compound  space group  case  method  remark  result
hexagonal close-packed lanthanum  -  -  PBEsol+SOC  doubtful  average DOS within approximately ±0.2 eV of the Fermi level 1.821 states/eV per atom
Al2 Co1 Ir1  Fm-3m  uniaxial strain ε = +2% along [111]  PBEsol  -  average DOS within approximately ±0.2 eV of the Fermi level 0.393 states/eV per atom; Fermi velocity averaged over the Fermi surface 3.572 10⁵ m/s; strain energy Es 4.910 meV per atom; uniaxial stress (+ tensile, − compressive) 6.175 GPa
Mg2SbTe2  P63/mmc  -  r2SCAN+D3(BJ)  doubtful  average DOS within approximately ±0.2 eV of the Fermi level 0.887 states/eV per atom
Pt (platinum)  -  -  PW91  -  average DOS within approximately ±0.2 eV of the Fermi level 1.901 states/eV per atom; Fermi velocity averaged over the Fermi surface 3.984 10⁵ m/s
hexagonal Ni2In  P63/mmc  under 6 GPa  LDA  doubtful  average DOS within approximately ±0.2 eV of the Fermi level 0.621 states/eV per atom
ZrSnAs2I2  P2/m  -  optB86b-vdW  -  average DOS within approximately ±0.2 eV of the Fermi level 0.583 states/eV per atom
AlBNAs  Pmm2  on the lattice of GaBNAs  PBEsol  -  average DOS within approximately ±0.2 eV of the Fermi level 0.305 states/eV per atom; Fermi velocity averaged over the Fermi surface 5.890 10⁵ m/s
In1 Li1  P4/mmm  -  PBE+D3(BJ)  -  average DOS within approximately ±0.2 eV of the Fermi level 0.281 states/eV per atom; Fermi velocity averaged over the Fermi surface 11.99 10⁵ m/s
Co2C (dicobalt carbide)  Pnnm  (001)-plane biaxial strain: +1.2%  PBE  -  average DOS within approximately ±0.2 eV of the Fermi level 0.962 states/eV per atom; strain energy Es 3.273 meV per atom; average in-plane stress (σxx + σyy)/2 (tensile > 0) 4.607 GPa
Au1 Zn3  P-6m2  constrained to the AuCu3 lattice  PBEsol  -  average DOS within approximately ±0.2 eV of the Fermi level 0.208 states/eV per atom; Fermi velocity averaged over the Fermi surface 10.51 10⁵ m/s
Zn3B2Ge3C2  P-6m2  -  optB86b-vdW  doubtful  average DOS within approximately ±0.2 eV of the Fermi level 0.199 states/eV per atom
TaNbN2  P-6m2  +3% uniaxial strain along [11-20]  TPSS  -  average DOS within approximately ±0.2 eV of the Fermi level 0.065 states/eV per atom
CoNiB2  Amm2  +3% biaxial strain in the (001) plane  r2SCAN  -  average DOS within approximately ±0.2 eV of the Fermi level 0.509 states/eV per atom; Fermi velocity averaged over the Fermi surface 3.322 10⁵ m/s
Au3CuSn4  C2/m  -  optB88-vdW  -  average DOS within approximately ±0.2 eV of the Fermi level 0.354 states/eV per atom
Mn3SeTe2  Imm2  -  PBE  -  average DOS within approximately ±0.2 eV of the Fermi level 0.372 states/eV per atom; near-EF spin polarization -38.35 %; highest spin magnetic moment among all atomic sites 4.796 μB
simple cubic antimony  -  -  LDA  doubtful  average DOS within approximately ±0.2 eV of the Fermi level 0.487 states/eV per atom
C2 N3 Nb3 Ru2  Amm2  constrained to the Ta2Nb3C2N3 lattice  PBE  -  average DOS within approximately ±0.2 eV of the Fermi level 0.466 states/eV per atom
RuAl (ruthenium aluminide)  R-3m  -  PBEsol  -  average DOS within approximately ±0.2 eV of the Fermi level 0.727 states/eV per atom; Fermi velocity averaged over the Fermi surface 4.298 10⁵ m/s; E − E(P213) 115.7 meV per atom
Ba1 Cr1 Sb2  I4/mmm  under 6 GPa  optB88-vdW  -  average DOS within approximately ±0.2 eV of the Fermi level 0.685 states/eV per atom; highest spin magnetic moment among all atomic sites 3.018 μB
ordered Ba0.5Sr0.5MnO3  Fm-3m  -  PBE  not the ground state; doubtful  average DOS within approximately ±0.2 eV of the Fermi level 0.341 states/eV per atom; near-EF spin polarization 95.36 %
Nb1 S1 Se1  P-6m2  -  LDA  -  average DOS within approximately ±0.2 eV of the Fermi level 0.881 states/eV per atom
ordered ZrSi0.5Ge0.5  Pmn21  (001)-plane biaxial strain: -1%  r2SCAN  -  average DOS within approximately ±0.2 eV of the Fermi level 0.227 states/eV per atom
SrHfPt2Ga2  Imm2  at 0.5 GPa  r2SCAN  -  average DOS within approximately ±0.2 eV of the Fermi level 0.553 states/eV per atom
Ge1 Pt1 W1  I4mm  constrained to the WGeSi lattice  PBE  -  average DOS within approximately ±0.2 eV of the Fermi level 0.804 states/eV per atom; Fermi velocity averaged over the Fermi surface 4.380 10⁵ m/s